## LiTi<sub>2</sub>(PO<sub>4</sub>)<sub>3</sub> (R-3c)
the RPA on formation and cohesion (on r2SCAN's orbitals) results
cohesive energy by the RPA: 5.47 eV per atom

## YCoSi<sub>2</sub> (Cmcm)
the RPA on formation and cohesion (on r2SCAN's orbitals) results
cohesive energy by the RPA: 5.09 eV per atom

## Rh<sub>2</sub>FeAl (P4/mmm)
the RPA on formation and cohesion (on r2SCAN's orbitals) results
cohesive energy by the RPA: 5.34 eV per atom
formation energy by the RPA: -0.66 eV per atom

## CO (Pnma)
the RPA on formation and cohesion (on r2SCAN's orbitals) results
cohesive energy by the RPA: 5.37 eV per atom
formation energy by the RPA: -0.59 eV per atom

## B<sub>6</sub>S (Pbcm)
the RPA on formation and cohesion (on r2SCAN's orbitals) results
cohesive energy by the RPA: 5.49 eV per atom
formation energy by the RPA: -0.31 eV per atom

## BeAl<sub>2</sub>SiN<sub>4</sub> (I-42m)
the RPA on formation and cohesion (on r2SCAN's orbitals) results
cohesive energy by the RPA: 5.58 eV per atom
formation energy by the RPA: -1.43 eV per atom

## Sc2Sn (P4/nmm)
the RPA on formation and cohesion (on r2SCAN's orbitals) results
cohesive energy by the RPA: 4.37 eV per atom

## Sr<sub>7</sub>Sn(BO<sub>3</sub>)<sub>6</sub> (R-3)
the RPA on formation and cohesion (on r2SCAN's orbitals) results
cohesive energy by the RPA: 5.87 eV per atom